When Cr on Al's site in α-Al2O3 in R-3c (charge +1, spin 1, about C1 symmetry, nucleus: Al with 6 O at 1.83 to 2.01 Å, 2.83 Å from the atom with the most spin, mean of 2 alike) is calculated with HSE, the net spin on the atom (in its Voronoi cell) is 0.002 electrons and the net s spin on the atom (in its PAW sphere) is 0.001 electrons.
When RuCp2 adsorbed on GaN(0001), with three Cl for every four top Ga atoms (undissociated, 0.95 molecules/nm²) is calculated with r2SCAN+rVV10 (remark: not checked against measurements; the gap nearly closes, so it's sensitive to the cell and method; the slab has an unscreened polarization field), the adsorption energy (negative if bound) is -0.47 eV.
When P/PtSi(011) (Si-terminated surface) (cell axes with b < a < c, 1.3 P/nm², most stable site) is calculated with RPBE on rescaled rev-vdW-DF2 geometries (remark: the same calculation in rev-vdW-DF2 missed its lab check on pure metals), the adsorption energy (P taken from gaseous PH3 minus 3/2 H2, negative if exothermic) is 0.02 eV.
When an O atom (neighbours Ga at 1.88 Å (which has 5 O), Zn at 2.04 Å (4 O), In at 2.18 Å (4 O), In at 2.25 Å (6 O); 2.43 Å from the defect) at an O vacancy (charge +2; the missing O was bonded to 2 In and 1 Zn; nearest metals In at 1.7 Å, In at 2.4 Å, Zn at 2.8 Å, Ga at 3.1 Å and Zn at 3.5 Å) in a-InGaZnO (In:Ga:Zn = 2:1:2) is calculated with r²SCAN (remark: not checked against measurements; a learned potential made the glass; without the cell's charged background, about 0.2 eV higher per unit of positive charge; with the core hole its sign may differ), the initial-state O 1s binding-energy shift (relative to its element's mean in the defect-free film) is 0.70 eV and the initial-state O 1s binding-energy shift (relative to the same atom without the defect) is 1.20 eV.
We ran LAK on r2SCAN geometries on an H atom (neighbours In at 1.79 Å (which has 4 O), In at 2.27 Å (5 O); nearest O at 2.29 and 2.72 Å) at an O vacancy holding one H (charge 0; as H on metal; the missing O was bonded to 4 In; nearest metals In at 2.0 Å, In at 2.3 Å, In at 2.4 Å, Ga at 3.4 Å and Ga at 3.6 Å) in amorphous oxide of In and Ga in the atomic ratio 1:2 (remark: a learned potential made the glass; it may ionize in a larger cell; this form is never the stable one in HSE06) and found that its net s spin on the atom (in its PAW sphere) is 0.006 electrons.
When the gas-phase dissociative electron attachment e⁻ + SeCl(OSiMe3) → SeCl + OSiMe3⁻ is calculated with ωB97M-V//ωB97X-D3(BJ) (remark: not checked against measurements), the thermochemical threshold energy at 0 K is -0.08 eV.
When MoCp(CO)2(NO) adsorbed on Mo(110) precovered with 6.8 O per nm² (surface cell area 1.75 nm²) is calculated with RPBE//rev-vdW-DF2 (remark: the same calculation in rev-vdW-DF2 missed its lab check on clean surfaces; an adsorbed state may be short-lived; it may split as it lands), the change in adsorption energy from the clean surface (positive if weaker) is 0.86 eV.
We ran r2SCAN+rVV10 on Pca2₁ Hf0.5Zr0.5O2 with Ba on 3.12% and Ta on 6.25% of the cation sites (no applied stress, one quasirandom Zr15Hf14Ta2BaO64 supercell, lowest-energy route found for polarity inversion of 32 f.u., path unconstrained) (remark: not checked against measurements; the saddle is unconfirmed) and found that its switching barrier is 35.3 meV per formula unit.
When an O atom (bonded to 1 Ga and 2 Zn; 2.97 Å from the defect) at an O vacancy (charge +2; the missing O was bonded to 1 Ga and 2 Zn; nearest metals Zn at 2.4 Å, Zn at 2.5 Å, Ga at 3.0 Å, Zn at 3.1 Å and Ga at 3.3 Å) in amorphous In-Ga-Zn oxide (In:Ga:Zn = 1:1:2) is calculated with r²SCAN (remark: not checked against measurements; a learned potential made the glass; without the cell's charged background, about 0.2 eV higher per unit of positive charge; with the core hole its sign may differ), the initial-state O 1s binding-energy shift (relative to its element's mean in the defect-free film) is 0.23 eV and the initial-state O 1s binding-energy shift (relative to the same atom without the defect) is 0.44 eV.
We ran ωB97X-D3(BJ) on the protonolysis reaction WOCl4(g) + CH3SH(g) → WO(CH3S)Cl3(g) + HCl(g) and found that its activation entropy at 298 K and 1 bar (from separated reactants, singlet path) is -169.3 J/(mol K) and its zero-point contribution to the activation enthalpy (from separated reactants, singlet path) is -4.0 kJ/mol.
We ran LAK on r2SCAN geometries on an H atom (neighbours In at 1.86 Å (which has 4 O), In at 1.94 Å (4 O); nearest O at 2.80 and 2.86 Å) at an O vacancy holding one H (charge -1; as H on metal; the missing O was bonded to 4 In; nearest metals In at 2.0 Å, In at 2.4 Å, Zn at 2.6 Å, In at 2.8 Å and In at 2.8 Å) in a-InGaZnO (In:Ga:Zn = 10:1:1) (remark: such values missed their lab check, which had only other elements; a learned potential made the glass; it may ionize in a larger cell; metals trap two of the electrons, and in HSE06 such forms are almost never as stable as charge +1; includes a lasting rearrangement of the glass) and found that its quadrupole coupling C_Q of ²H is 0.069 MHz and its field-gradient asymmetry η is 0.12.
When the first intermediate in the aqueous cleavage of the Si-O bond of Si(OH)F2-OSiH3 (a cluster model of SiO2) by acid hydrolysis with H3O⁺ (4 further explicit waters, etchant at 1 mol/L, associative path; at this point: adduct) is calculated with ωB97M-V/SMD//B3LYP-D4, the Si-O Wiberg bond order (bond to the leaving group) is 0.70, the intrinsic atomic orbital charge on the central Si is 1.99 e and the intrinsic atomic orbital charge on the leaving O is -1.03 e.
When gas-phase PH3 activation by PtCl2(CO)2 through oxidative addition to yield PtH(PH2)Cl2(CO)2 is calculated with ωB97X-D3(BJ), the Hirshfeld charge on the Pt in the product is 0.36 e.
When the first intermediate (IM1) of the aqueous Si(OH)3-OSi(OSiH3)3 + H3PO4 reaction (Si–O cleavage, SiO2 cluster model) (3 further explicit waters, etchant at 1 mol/L, associative path; at this point: adduct) is calculated with B3LYP-D4/C-PCM, the Si-O distance (bond to the leaving group) is 1.677 Å.
When the aqueous oxidation of the Ge-Si bond of Ge(OH)-Si at a corner of a ten-atom cage cut from silicon and capped with H, as on a (111) face, with Si elsewhere (a cluster model of SiGe) by peracetic acid (explicit solvation by 3 extra H2O, etchant conc. 1 M, nonconcerted oxidation, alternate mechanism to the lowest found) is calculated with ωB97M-V/SMD//B3LYP-D4 (remark: this method missed its lab check; ωB97M-V's barriers for Ge and SiGe are far above those from measured etch rates), the Gibbs energy barrier at 25 °C (largest rise from the reactants or any minimum reached first) is 78.9 kJ/mol.
We ran optB88-vdW//rev-vdW-DF2 on TiI4 adsorbed on Al-terminated γ-TiAl(110) precovered with 6.6 I per nm² (1.37 nm² cell) (remark: the same calculation in rev-vdW-DF2 missed its lab check on clean surfaces; the surface itself rearranges; may include a further rebuilding of the surface; it binds differently on the clean surface) and found that its change in adsorption energy from the clean surface (positive if weaker) is 0.40 eV.
When the (11 9 -1) surface plane of Ir in Fm-3m (stepped surface with (110) terraces, unreconstructed) is calculated with GGA-PBEsol (remark: not checked against measurements), the work function is 5.05 eV.
We ran CCSD(T)//ωB97X-D3(BJ) on the gas-phase dissociative electron attachment e⁻ + GeMe(OMe)2 → Ge(OMe)2 + CH3⁻ (remark: not checked against measurements) and found that its thermochemical threshold energy at 0 K is 0.90 eV.
When vacancy-mediated migration of potassium in TaN in P-62m (Ta-substitutional, in a pair with V_Ta, rich limits at Δμ_i = 0 or zero vacancy formation energy, whichever is reached first, without other compounds) is calculated with RPBE on r2SCAN geometries (remark: the same calculation in r2SCAN missed its lab check; may not be converged with the cell's size; diffusion in real samples may be far faster), the activation energy of diffusion with equilibrium vacancies (Ta-rich) is 6.11 eV and the activation energy of diffusion with equilibrium vacancies (N-rich) is 4.14 eV.
We ran HSE06 on r2SCAN geometries on an O atom (bonded to 2 In and 1 Zn; 3.36 Å from the defect) at interstitial H (charge +1; as a hydroxyl; nearest metals Zn at 2.3 Å, Zn at 2.4 Å, In at 2.7 Å, Zn at 2.9 Å and In at 2.9 Å) in amorphous oxide of In and Zn in the atomic ratio 2:1 (remark: such values missed their lab check; a learned potential made the glass) and found that its quadrupole coupling C_Q of ¹⁷O is 5.49 MHz.
We ran LAK on r2SCAN geometries on an In atom (bonded to 5 O; 3.50 Å from the defect) at interstitial H (charge +1; as a hydroxyl; nearest metals Zn at 2.3 Å, In at 2.4 Å, In at 2.6 Å, In at 2.7 Å and In at 3.5 Å) in a-InGaZnO (In:Ga:Zn = 3:2:1) (remark: such values missed their lab check, which had only other elements; a learned potential made the glass) and found that its quadrupole coupling C_Q of ¹¹⁵In is -202 MHz.
We ran HSE on a pair made of zinc substituting for aluminum and magnesium substituting for aluminum in AlN (charge -1, spin 1/2, about Cs symmetry, nucleus: N with 4 Al at 1.88 to 1.90 Å, 2.95 Å from the atom with the most spin, mean of 2 alike) and found that its isotropic ¹⁴N hyperfine coupling a is 1.75 MHz, its axial ¹⁴N hyperfine coupling b (A∥ = a + 2b) is 1.54 MHz, its net spin on the atom (in its Voronoi cell) is 0.025 electrons, its net s spin on the atom (in its PAW sphere) is 0.001 electrons and its net p spin on the atom (in its PAW sphere) is 0.019 electrons.
When GaAlAs2 (P-4m2) with Mg on 12.5% of the Ga sites (1.4×10²¹ cm⁻³) (ordered alloy, periodic array of neutral dopants, at the undoped r2SCAN lattice, no spin-orbit coupling) is calculated with LAK on r2SCAN geometries (remark: the same calculation in HSE06 missed its lab check), the calculated change in the band gap on doping (between the host-like band edges) is 0.122 eV.
We ran HSE06-D3(BJ) on r2SCAN+rVV10 geometries on one sulfur atom on free-standing monolayer hexagonal BN with a four-atom pore made by removing one N and its three neighbours (remark: r2SCAN+rVV10 missed the one such barrier measured; bonds of the sheet break open; the top is no saddle, but the path's highest minimum; partly strain, at r2SCAN+rVV10's lattice constant) and found that its energy relative to the free atom (at the transition state for passing through) is -6.83 eV and its energy relative to an adatom on the pristine sheet (at the transition state for passing through) is -6.05 eV.
When an In atom (bonded to 5 O and 1 H; to 5 O without the defect; 1.95 Å from the defect) at an O vacancy holding one H (charge -1; as H on metal; the missing O was bonded to 1 In and 2 Ga; nearest metals Ga at 1.9 Å, In at 2.0 Å, Ga at 2.5 Å, Zn at 2.7 Å and In at 3.1 Å) in amorphous In-Ga-Zn oxide (In:Ga:Zn = 1:2:1) is calculated with LAK on r2SCAN geometries (remark: such values missed their lab check, which had only other elements; a learned potential made the glass; metals trap two of the electrons, and in HSE06 such forms are almost never as stable as charge +1; includes a lasting rearrangement of the glass), the quadrupole coupling C_Q of ¹¹⁵In is -241 MHz.
When a coherent, periodic (111) multilayer of perovskite-phase BaTiO3 and BaSnO3 (stacking: 3/1 cation planes, applied stress: none, space group: C2) is calculated with GGA-PBEsol (remark: not checked against measurements), the lowest zone-center optical phonon (40-atom cell, no LO-TO splitting) is 44 cm-1 and the highest zone-center optical phonon (40-atom cell, no LO-TO splitting) is 757 cm-1.
We ran LAK on r2SCAN geometries on wurtzite-structure CdSe (P6₃mc) with an I concentration of 1.1×10²¹ cm⁻³, i.e. 6.25% of the Se replaced (periodically repeated neutral impurity, at the pure host's r2SCAN+rVV10 lattice constants, SOC not included) (remark: not checked against measurements) and found that its dopant scattering potential for electrons (rms matrix element times cell volume, between states 0.45 Å⁻¹ apart and 0.98 eV from the band edge) is 20 eV Å³.
We ran r²SCAN on KTaO3 in Pm-3m (cubic perovskite, (001)[110] shear, remaining stress components relaxed) and found that its lowest phonon frequency (over a small supercell's wavevectors without the translations, negative if imaginary, at 3.5% shear strain) is 0.66 THz.
We ran HISS on Pt on Zn's site in wurtzite ZnO in P63mc (net spin 1 μB at charge +1 and 0 μB at charge 0) (remark: the spin is unsure; such values missed their lab check) and found that its vertical photoionization energy (electron release from charge 0) is 2.35 eV and its vertical emission energy if radiative (hole capture at charge 0) is 1.11 eV.
When the reaction Al-N + HCl → Al-Cl + H-N of one molecule with one Al-N bond in glassy Al3O3N (at one 1.97 Å bond picked for a low transition state and for a low product, with the attacked Al bonded to 2 O and 2 N, and the leaving N to 4 Al at angles of 106°, 113° and 117° to the bond, in the product) is calculated with r2SCAN+rVV10 (remark: a learned potential made the glass; other bonds change too; the molecule falls apart with no barrier), the distance from the attacked Al to the leaving N is 4.26 Å, the distance from the attacked Al to the molecule's Cl is 2.24 Å, the distance from the molecule's Cl to the transferred H is 3.72 Å and the distance from the leaving N to the transferred H is 1.04 Å.
When gaseous Cr(C2H4)(CO)4 (name: tetracarbonyl(ethylene)chromium) is calculated with ωB97M-V//ωB97X-D3(BJ) (remark: a ground state's spin is unsure), the change in the cation's energy on relaxing from the neutral's geometry is -0.55 eV.
We ran r²SCAN on iridium substituting for indium in bixbyite In2O3 (at the In site with 6 O neighbors (average distance 2.18 Å), spin moment 1 μB in the +1 charge state and 0 μB in the 0 charge state) (remark: this method missed its lab check) and found that its transition level above valence band (+1/0) is 1.56 eV and its transition level below conduction band (+1/0) is 0.11 eV.